Simulation summary

formula, symmetry, method, magnetic moment per atom [μB/atom]
Sr6CrRu2O12, C2/m, r2SCAN+U, 0.1
CuNi2SeS2, Cmc21, r²SCAN, 0.0
CaSr₅, #38, r²SCAN, 0.0
VK₂Se₂S, #2, r2SCAN+rVV10, 0.0
Eu₂(C₂O₄)(HPO₃)₂·4H₂O, #2, r²SCAN, 0.2
Cu₂V₃WP₆O₂₄, #1, r2SCAN+U, 0.1
NpKF₅, #15, r²SCAN, 0.0
Cr3S4-type FeTi2S4, C2/m, r²SCAN, 0.3
Cr5C2, C2/c, r²SCAN, 0.1
BaCoS2, P21/m, r²SCAN, 0.0
spinel Cr₂ZnO₄, -, r2SCAN+U, 0.0
FeBAs₂O₆, #15, r2SCAN+U+rVV10, 0.0
NiSb₂O₆, #150, r2SCAN+U, 0.1
Sn₂CoSc₂, #12, r²SCAN, 0.0
Mn(SO4)F, C2/c, r2SCAN+U, 0.0
ordered CoSe₀.₅S₀.₅, #3, r2SCAN+rVV10, 0.0